Computed values

compound & system & functional & remark & defect-induced band shift relative to the Fermi level in cation plane 1 [eV] & defect-induced band shift relative to the Fermi level in cation plane 2 [eV] & defect-induced band shift relative to the Fermi level in cation plane 3 [eV] & defect-induced band shift relative to the Fermi level in cation plane 4 [eV] & defect-induced band shift relative to the Fermi level in cation plane 5 [eV] & defect-induced band shift relative to the Fermi level in cation plane 6 [eV] \\
\hline
wurtzite-phase Al0.67Sc0.33N(0001) layer between two iridium (111) contacts held at the same potential & 8 cation planes thick, ordered alloy with zigzag chains of the rarer cation, fcc Ir strained to fit the film, abrupt single-domain model, polarized from bottom to top, with one N vacancy in the outermost layer at the top interface, one per 55 Å², neutral cell, planes counted from the interface that the polarization points away from & r²SCAN+rVV10 & not checked against measurements & -0.06 & -0.17 & -0.29 & -0.42 & -0.51 & -0.55 \\